Q: What does DFT-HSE06 give for neutral Hf_Pt (site 1 of 3) in Ca2HfPt4Ga3 in #115 (30-atom cell, from the pure elements) (remark: doubtful: it includes the strain energy of another functional's geometry)?
A: The E_f is 2.23 eV.

Task: estimate the DFT-r2SCAN result for Li2NbO3 in C2/m.
Answer: electron effective mass m* 1.87 m₀